Calculated properties

Crystal, Space group, Case, Method, Remark, Result
VAgGa2, P4/mmm, -, DFT (PBEsol), -, bulk modulus 128 GPa
Al2CuW3, P2/m, -, PET-OMat-S (machine-learned potential), -, volume 15.1 Å³/atom
tialite (dialuminium titanium pentaoxide), -, -, DFT (r2SCAN), -, longest distance from O to its first shell of neighbours 2.142 Å
Cd2S2Se3Zn3, Imm2, -1.5% uniaxial strain along [010], DFT (PBEsol), -, lowest optical phonon at the zone centre (negative if imaginary) 33.12 cm⁻¹
Ga2AlP3, I-4m2, +1.5% biaxial strain in the (001) plane, DFT (PBEsol), -, lowest optical phonon at the zone centre (negative if imaginary) 98.77 cm⁻¹; mean lattice thermal conductivity at 300 K 41.56 W/(m K); lattice thermal conductivity across the c axis at 300 K 45.58 W/(m K); mean lattice thermal conductivity at 300 K with a single isotope of each element 42.68 W/(m K)
FNa2NbO3, I4mm, -, r2SCAN+D3(BJ)-ATM, doubtful, mean electron mass 0.46 m_e
HfSiO4, I41/amd, -, hybrid DFT (HSE06), -, computed smallest direct gap 7.628 eV
Hf2IrPd, I4/mmm, -, PET-OMat-S (machine-learned potential), -, volume 17.9 Å³/atom